Ni6PdPtSi4 [Pm] | r²SCAN | D(E) averaged from about 0.4 eV below to about 0.4 eV above EF: 0.337 states/eV per atom